Task: estimate the rev-vdW-DF2 result for the point defect Sc_Mo in hexagonal TaMoTe4 (P-6m2, hexagonal) (on 1 of 4 sublattice sites).
Answer: unit-cell edge length a 3.651 angstrom, lattice parameter c 13.76 angstrom, average of the 6 shortest interatomic distances from the doping site 2.844 angstrom and volume change per atom 1.531 %